Calculated properties

HSE06 run on ferroelectric orthorhombic hafnium dioxide, tungsten atom occupying a hafnium lattice site, charge +1, spin 1/2, about C1 symmetry, nucleus: O with 1 W at 2.01 Å and 3 Hf at 2.15 to 2.36 Å, 2.01 Å from the atom with the most spin (remark: the electron may be partly the host's own) finished: ¹⁷O principal hyperfine coupling constant (smallest in magnitude) = 4.75 MHz, principal component of A(¹⁷O) with the second-largest magnitude = -6.37 MHz, ¹⁷O principal hyperfine coupling constant (largest in magnitude) = 7.81 MHz, core-polarisation term of the isotropic ¹⁷O HFCC = 0.56 MHz
HSE06 run on alpha-aluminium oxide in #167, magnesium atom occupying an aluminum lattice site complexed with an yttrium atom occupying an aluminum lattice site, charge +1, spin 1, about C1 symmetry, nucleus: O with 3 Al at 1.89 to 1.95 Å, 1 O at 2.16 Å and 1 Mg at 2.41 Å, 2.76 Å from the atom with the most spin finished: ¹⁷O principal hyperfine coupling constant (smallest in magnitude) = 17.8 MHz, principal component of A(¹⁷O) with the second-largest magnitude = 20.1 MHz, ¹⁷O principal hyperfine coupling constant (largest in magnitude) = -128 MHz, core-polarisation term of the isotropic ¹⁷O HFCC = 41.9 MHz
HSE06 run on β-gallia, gold atom occupying a gallium lattice site, charge -1, spin 1/2, on the Ga site with 6 O at a mean 2.00 Å, about C1 symmetry, nucleus: O with 2 Ga at 1.80 Å and 1 Au at 2.09 Å, 2.09 Å from the atom with the most spin finished: ¹⁷O principal hyperfine coupling constant (smallest in magnitude) = -70.9 MHz, principal component of A(¹⁷O) with the second-largest magnitude = -71.1 MHz, ¹⁷O principal hyperfine coupling constant (largest in magnitude) = -110 MHz, core-polarisation term of the isotropic ¹⁷O HFCC = 9.40 MHz
HSE06 run on HZO in #7, tantalum atom occupying a hafnium lattice site complexed with a vacancy on the oxygen sublattice, polar orthorhombic phase, Hf and Zr in alternate (001) planes, charge -2, spin 1/2, on the O site with 1 Hf and 2 Zr at a mean 2.11 Å, about C1 symmetry, nucleus: O with 2 Zr at 2.08 to 2.20 Å, 1 Hf at 2.15 Å and 1 Ta at 2.38 Å, 2.38 Å from the atom with the most spin finished: ¹⁷O principal hyperfine coupling constant (smallest in magnitude) = -3.31 MHz, principal component of A(¹⁷O) with the second-largest magnitude = -4.67 MHz, ¹⁷O principal hyperfine coupling constant (largest in magnitude) = -12.8 MHz, core-polarisation term of the isotropic ¹⁷O HFCC = 1.45 MHz
HSE06 run on baddeleyite (zirconium oxide), aluminum atom occupying a zirconium lattice site complexed with an interstitial hydrogen atom, charge +1, spin 1/2, about C1 symmetry, nucleus: O with 1 Al at 1.98 Å and 3 Zr at 2.22 to 2.70 Å, 2.47 Å from the atom with the most spin (remark: a lower, rearranged state exists) finished: ¹⁷O principal hyperfine coupling constant (smallest in magnitude) = -1.52 MHz, principal component of A(¹⁷O) with the second-largest magnitude = -1.67 MHz, ¹⁷O principal hyperfine coupling constant (largest in magnitude) = -61.6 MHz, core-polarisation term of the isotropic ¹⁷O HFCC = 17.0 MHz
HSE06 run on HfSiO4 in I41/amd, La on Hf's site next to interstitial H, charge +2, spin 1, about C1 symmetry, nucleus: O with 1 Si at 1.64 Å and 1 Hf at 2.07 Å, 6.67 Å from the atom with the most spin (remark: the defect's images may have set the spin's place) finished: ¹⁷O principal hyperfine coupling constant (smallest in magnitude) = 10.6 MHz, principal component of A(¹⁷O) with the second-largest magnitude = 11.1 MHz, ¹⁷O principal hyperfine coupling constant (largest in magnitude) = -119 MHz, core-polarisation term of the isotropic ¹⁷O HFCC = 36.5 MHz